Calculated properties

h-boron nitride in P6_3/mmc, B_N–B_N complex, 0 charge state, lattice parameters fixed at experimental values
functional: r2SCAN
mean Bader charge on 2 B atoms at 2.5 Å from the defect centre: 1.61 e
Q_N (Bader, single atom at r = 2.6 Å from the defect centre): -2.27 e
mean Bader charge on 2 N atoms at 3.3 Å from the defect centre: -2.22 e
mean Bader charge on 2 N atoms at 3.4 Å from the defect centre: -2.22 e
mean Bader charge on 2 N atoms at 3.6 Å from the defect centre: -2.19 e
Q_B (Bader, single atom at r = 3.7 Å from the defect centre): 2.23 e